DFT results

mBEEF predicts that a neutral Y antisite on the W site (YW) in YWN$_3$ (No. 161) (40-atom cell) has a total magnetic moment per cell of 3 μ_B and a highest spin moment of any atom of 0.348 μ_B.
LDA+U predicts that Ni replacing Ge (NiGe) in chalcopyrite magnesium germanium phosphide (1 in 8) has a total magnetic moment per cell of 1.998 μ_B and a highest spin moment of any atom of 0.799 μ_B.